| formula | space group | system | functional | remark | static dielectric constant | expt. |
|---|---|---|---|---|---|---|
| wurtzite aluminum nitride | No. 186 | -2.4% [11-20] uniaxial strain | DFT (PBEsol) | - | 8.5 | unstrained AlN (2H, P63mc): static permittivity = 8.5 |
| ordered W0.5Mo0.5Se2 | No. 187 | (0001)-plane biaxial strain: -0.8% | PBE+D3(BJ) | - | 14.0 | - |
| MgZn2SSe2 | P3m1 | - | r2SCAN meta-GGA | - | 8.3 | - |
| ZnHfO3 | No. 161 | - | DFT (PBEsol) | - | 27.6 | - |
| HfSnSi2O8 | No. 119 | - | DFT (PBE) | - | 12.4 | - |
| NbCoSn | No. 216 | (001)-plane biaxial strain: +1.5% | DFT (PBEsol) | doubtful | 36.8 | - |
| ordered AlP0.5As0.5 | No. 156 | shear strain of +1.2% between the [1-100] and [0001] directions | DFT (PBEsol) | - | 11.1 | - |
| rhombohedral gallium fluoride | - | - | DFT (PBEsol) | - | 6.6 | - |
| ordered Sr0.5Ca0.5Te | No. 166 | - | DFT-LDA | - | 11.8 | - |
| wurtzite beryllium sulfide | - | at p = 5 GPa | DFT (PBE) | - | 7.0 | - |
| sodium hexafluoroarsenate | No. 225 | - | DFT (PBEsol) | - | 3.6 | - |
| HfSi2C3 | No. 186 | in the unit cell of TiSi2C3 | DFT (PBE) | doubtful | 15.3 | - |
| Sc2InN3 | No. 164 | -2% [0001] uniaxial strain | r2SCAN meta-GGA | - | 39.4 | - |
| GeSiC2 | P-6m2 | +1% uniaxial strain along [0001], other dimensions held | PBEsol+D3(BJ)-ATM | - | 18.9 | - |
| Ca2VN3 | No. 15 | at p = 6 GPa | DFT (PBEsol) | - | 16.0 | - |
| NaLiTe | P4/nmm | - | r2SCAN meta-GGA | - | 10.0 | - |